DFT results

We ran r²SCAN on the fcc Al Σ3 [1-10] ATGB with (441)/(225) planes (remark: this method missed its lab check) and found that its interfacial energy of the grain boundary is 0.287 J/m^2 and its interfacial excess volume per unit area is 0.21 Å.
When the Σ27 (115)[1-10] symmetric tilt grain boundary in rock-salt HfN is calculated with RPBE (remark: not checked against measurements), the specific grain boundary energy is 1.593 J/m^2.